According to GGA-PBEsol, CaInAsO (P63mc, no. 186) has a bulk modulus of 60 GPa. According to PET-MAD-S 1.6 (machine-learned potential), PbSi2Ge2 (Cm) has a bulk modulus of 63 GPa. According to WC, MgLaAlPb2 (P3m1) has a bulk modulus of 51 GPa. According to PET-OMat-S (machine-learned potential), CaPd3Au2 (P6/mmm, no. 191) has a bulk modulus of 106 GPa. At the GGA-PBEsol level, Mg2Cu2Al (Immm, no. 71) shows a bulk modulus of 78 GPa. At the MACE-MPA-0 (machine-learned potential) level, AuCuGa2O4 (P-6m2) shows a bulk modulus of 127 GPa. According to Stillinger-Weber (force field), Cd5HgZn2Te8 (P3m1, no. 156) has a bulk modulus of 46 GPa. At the GGA-PBEsol level, CGe7 (P3m1, no. 156) shows a bulk modulus of 78 GPa. According to HSE, Hf2AlB6 (P6/mmm, no. 191) has a bulk modulus of 242 GPa. According to SevenNet-0 (machine-learned potential), YInSe2S (Cc, no. 9) has a bulk modulus of 51 GPa. According to GGA-PBEsol, Fr2CsRbPt2H4 (Amm2, no. 38) has a bulk modulus of 16 GPa. At the r²SCAN level, Zn4SSe2Te (P-4m2, no. 115) shows a bulk modulus of 63 GPa. At the HSE level, NbRu5 (P-62m) shows a bulk modulus of 318 GPa. According to HSE, CdSiF6 (Fm-3m, no. 225) has a bulk modulus of 81 GPa. According to GFN1-xTB (tight binding), Al2B6N5P3 (P3m1, no. 156) has a bulk modulus of 190 GPa. At the HSE level, BaCuGaSi2 (I-4m2, no. 119) shows a bulk modulus of 71 GPa.